First-principles data

Formula & Symmetry & Case & Theory & Result \\
\hline
B$_3$C$_6$P$_2$N & P1, no. 1 & - & DFT (PBEsol) & mean electronic relative permittivity 7.570 \\
HfZrO4 & P-4m2 & neutral Zr interstitial, 24-atom cell & DFT (PBE) & largest shift of a host atom 0.202 Å \\
WSeTe & P$\bar{3}$m1, no. 164 & 2D form, 4-layer & HSE06@PBE & computed band gap 1.16 eV \\
InAlTe2 & R-3m & neutral In-on-Al antisite, 28-atom cell & DFT (PBE) & mean outward shift of the defect site's first shell of neighbours 0.195 Å; largest shift of a host atom 0.207 Å \\